W on Ga's site in wurtzite GaN [P63mc] (charge +1, spin 1, about C3v symmetry, nucleus: N with 1 W at 1.98 Å and 3 Ga at 1.98 to 1.99 Å, 1.98 Å from the atom with the most spin, mean of 3 alike) was studied in r2SCAN on HSE06 geometries (remark: in a test radical the isotropic part was over 25% off the all-electron value), where its ¹⁴N isotropic hyperfine coupling constant equals -0.28 MHz and its ¹⁴N dipolar HFCC A_dip (A∥ = A_iso + 2A_dip) equals 0.67 MHz.
Within HSE06 hybrid DFT, B_Al-Ga_Al in AlN (charge +1, spin 1/2, about C1 symmetry, nucleus: N with 4 Al at 1.87 to 1.90 Å, 2.9 Å from the atom with the most spin, the higher in isotropic coupling's size of 2 such) is found to have a ¹⁴N isotropic hyperfine coupling constant of 3.64 MHz, a ¹⁴N dipolar HFCC A_dip (A∥ = A_iso + 2A_dip) of 2.23 MHz, a ¹⁴N quadrupole coupling constant e²qQ/h of 0.10 MHz, a net unpaired spin inside the atomic Voronoi polyhedron of 0.038 electrons, a spin-up minus spin-down s occupation in the atom's PAW sphere of 0.002 electrons and a p-projected spin magnetization within the atom's PAW sphere of 0.028 electrons.
C_N-Mg_B in h-BN (at the measured lattice, charge +1, spin 1/2, about Cs symmetry, nucleus: N with 3 B at 1.44 to 1.45 Å, 2.45 Å from the atom with the most spin, mean of 2 alike, the lower in isotropic coupling's size of 2 such) was studied in DD-PBE0 on HSE06 geometries, where its ¹⁴N isotropic hyperfine coupling constant equals 6.02 MHz, its ¹⁴N dipolar HFCC A_dip (A∥ = A_iso + 2A_dip) equals 1.84 MHz, its ¹⁴N quadrupole coupling constant e²qQ/h equals -0.16 MHz and its net unpaired spin inside the atomic Voronoi polyhedron equals 0.028 electrons.
Within HSE06 hybrid DFT, Si_N-Si_N in beta-N₄Si₃ (charge +1, spin 1/2, on the N site with 3 Si at a mean 1.73 Å and the N site with 3 Si at a mean 1.73 Å, about C3 symmetry, nucleus: N with 3 Si at 1.72 to 1.74 Å, 3.15 Å from the atom with the most spin, mean of 6 alike) (remark: this charge is never the stable one) is found to have a ¹⁴N isotropic hyperfine coupling constant of 1.86 MHz, a ¹⁴N dipolar HFCC A_dip (A∥ = A_iso + 2A_dip) of 0.93 MHz, a ¹⁴N quadrupole coupling constant e²qQ/h of -2.13 MHz, an EFG asymmetry (Vxx − Vyy)/Vzz of 0.20, a net unpaired spin inside the atomic Voronoi polyhedron of 0.016 electrons and a spin-up minus spin-down s occupation in the atom's PAW sphere of 0.001 electrons.